DFT results

crystal; system; theory; remark; outward translational energy of desorbed SiCl (estimated, 8.811 eV recoil) [eV]; outward translational energy of desorbed SiCl (estimated, 9.813 eV recoil) [eV]; outward translational energy of desorbed SiCl (estimated, 13.84 eV recoil) [eV]
Cl-Si(111) with one Si-Cl bond on each topmost Si atom; recoil ejection of SiCl from the surface, kick 50° from the outward normal at a random open azimuth to the group SiCl as a whole, which has 3 Si-Si bonds to the surface and whose Si lies 2.06 Å below the highest atom, 1.15 nm² cell at 0 K; r²SCAN molecular dynamics; not checked against measurements; 0.37; 0.73; 2.44